First-principles data

* pristine molybdenum (110) surface, one impact of a neutral 15 eV Ar atom, incidence: normal, aim offset: 0.1 Å from the highest Mo, impact parameters: 0.10 Å (Mo, top) and 1.47 Å (Mo, 2.1 Å below top), slab: 0 K, depth origin: highest host atom (negative = above): r2SCAN molecular dynamics (remark: one trajectory, not a mean) projectile–nearest-atom separation at 69.6 fs 3.83 Å, projectile–nearest-atom separation at 83.6 fs 4.32 Å
* pristine platinum (111) surface, one impact of a neutral 4 eV Xe atom, θi = 45° from the normal, impact parameters b1 = 1.69 Å and b2 = 0.41 Å (both top-layer Pt), Ts = 0 K, depth = 0 at the topmost host atom, negative above: r2SCAN molecular dynamics (remark: one trajectory, not a mean) projectile–nearest-atom separation at 1.3 fs 4.46 Å, projectile–nearest-atom separation at 27.2 fs 4.13 Å, projectile–nearest-atom separation at 53.7 fs 3.54 Å, projectile–nearest-atom separation at 80.2 fs 2.98 Å, projectile–nearest-atom separation at 107.3 fs 2.49 Å, projectile–nearest-atom separation at 131 fs 2.29 Å
* pristine tungsten (100) surface, one impact of a neutral 8 eV He atom, incident along the normal, on a line that passes 0.35 Å from W 1.5 Å below the top and 1.87 Å from W 3.1 Å below the top, slab at 0 K, depths below the host's highest atom, negative above it: r2SCAN molecular dynamics (remark: one trajectory, not a mean) projectile–nearest-atom separation at 0.7 fs 3.50 Å, projectile–nearest-atom separation at 4 fs 3.01 Å, projectile–nearest-atom separation at 7.5 fs 2.59 Å, projectile–nearest-atom separation at 11.1 fs 2.27 Å, projectile–nearest-atom separation at 15.2 fs 1.74 Å, projectile–nearest-atom separation at 20 fs 1.35 Å
* initially adsorbate-free p(2×2) asymmetric-dimer Si(100) slab with F added at an areal density of 13.5 nm⁻², one impact of a neutral 25 eV Ar atom, incident along the normal, aimed at a point 0.1 Å from the highest Si atom, on a line that passes 1.30 Å from F 0.8 Å above the top and 1.50 Å from F 0.6 Å above the top, slab at 0 K, depths below the host's highest atom, negative above it: r2SCAN molecular dynamics (remark: one trajectory, not a mean) projectile–nearest-atom separation at 60 fs 2.74 Å, projectile–nearest-atom separation at 81.4 fs 2.72 Å, projectile–nearest-atom separation at 102.4 fs 3.11 Å, projectile–nearest-atom separation at 123.1 fs 3.65 Å
* graphite (0001) substrate, one impact of a neutral 30 eV Ar atom, at normal incidence, aiming point 0.1 Å from the center of the largest gap between surface atoms, line of incidence 1.32 and 1.36 Å from two surface C atoms, substrate at 0 K, depths relative to the highest substrate atom, positive into the substrate: r2SCAN molecular dynamics (remark: one trajectory, not a mean) projectile–nearest-atom separation at 1.1 fs 3.43 Å, projectile–nearest-atom separation at 6.5 fs 2.85 Å, projectile–nearest-atom separation at 12 fs 2.30 Å, projectile–nearest-atom separation at 18.4 fs 1.91 Å, projectile–nearest-atom separation at 20 fs 1.88 Å, projectile–nearest-atom separation at 43.9 fs 2.77 Å
* fluorinated monoclinic HfO₂(1̄11) at a coverage of 18.3 F nm⁻², one impact of a neutral 50 eV Ar atom, incident along the normal, aimed at a point 0.1 Å from the middle of the widest gap between the top atoms, on a line that passes 1.73 Å from F 1.0 Å above the top and 1.85 Å from F 0.3 Å above the top, slab at 0 K, depths below the host's highest atom, negative above it: r2SCAN molecular dynamics (remark: one trajectory, not a mean) projectile–nearest-atom separation at 25.2 fs 1.52 Å, projectile–nearest-atom separation at 31.8 fs 1.84 Å, projectile–nearest-atom separation at 38.7 fs 1.71 Å, projectile–nearest-atom separation at 46.1 fs 2.23 Å, projectile–nearest-atom separation at 61.5 fs 3.40 Å, projectile–nearest-atom separation at 69.3 fs 3.87 Å
* amorphous SiO2 with 1.4 free OH per nm², one impact of a neutral 25 eV Ar atom, incident along the normal, on a line that passes 1.52 Å from O 3.6 Å below the top and 1.12 Å from O 6.3 Å below the top, slab at 0 K, depths below the host's highest atom, negative above it: r2SCAN molecular dynamics (remark: one trajectory, not a mean; a learned potential made the glass) projectile–nearest-atom separation at 1.2 fs 3.35 Å, projectile–nearest-atom separation at 7.1 fs 3.01 Å, projectile–nearest-atom separation at 13 fs 2.78 Å, projectile–nearest-atom separation at 19 fs 2.71 Å, projectile–nearest-atom separation at 24.9 fs 2.53 Å, projectile–nearest-atom separation at 31 fs 2.07 Å
* clean (100) surface of Si₀.₅Ge₀.₅ with a p(2×2) arrangement of buckled dimers, one impact of a neutral 25 eV Ar atom, incident along the normal, aimed at a point 0.1 Å from the highest atom, which is Ge, on a line that passes 0.09 Å from Ge at the top and 1.84 Å from Ge 1.7 Å below the top, slab at 0 K, depths below the host's highest atom, negative above it: r2SCAN molecular dynamics (remark: one trajectory, not a mean) projectile–nearest-atom separation at 1.2 fs 3.87 Å, projectile–nearest-atom separation at 7.1 fs 3.22 Å, projectile–nearest-atom separation at 13.1 fs 2.58 Å, projectile–nearest-atom separation at 19.2 fs 1.95 Å, projectile–nearest-atom separation at 26.6 fs 1.49 Å, projectile–nearest-atom separation at 31.3 fs 1.68 Å
* single-layer MoS₂ nanosheet, one impact of a neutral 25 eV Ar atom, incident along the normal, aimed at a point 0.1 Å from the highest Mo atom, on a line that passes 1.77 Å from S at the top and 1.80 Å from S at the top, slab at 0 K, depths below the host's highest atom, negative above it: r2SCAN molecular dynamics (remark: one trajectory, not a mean) projectile–nearest-atom separation at 48.4 fs 2.14 Å, projectile–nearest-atom separation at 66.3 fs 2.96 Å, projectile–nearest-atom separation at 81.7 fs 3.06 Å, projectile–nearest-atom separation at 96.1 fs 3.18 Å, projectile–nearest-atom separation at 110 fs 3.48 Å, projectile–nearest-atom separation at 123.7 fs 4.06 Å